First-principles data

When a neutral Al atom interacting with a neutral Tc atom in vacuum (zero of energy at infinitely separated atoms, lowest electronic state obtained) is calculated with scalar-relativistic r²SCAN (remark: not checked against measurements), the energy relative to the separated atoms at R = 0.5 Å is 1079.5 eV, the energy relative to the separated atoms at R = 0.6 Å is 607.0 eV, the energy relative to the separated atoms at R = 0.7 Å is 370.3 eV and the energy relative to the separated atoms at R = 0.8 Å is 236.6 eV.
When a neutral Li atom interacting with a neutral Ta atom in vacuum (zero of energy at infinitely separated atoms, lowest electronic state obtained) is calculated with scalar-relativistic Hartree-Fock (remark: not checked against measurements; lacks spin-orbit coupling, which matters here), the energy relative to the separated atoms at R = 2.2 Å is 0.219 eV.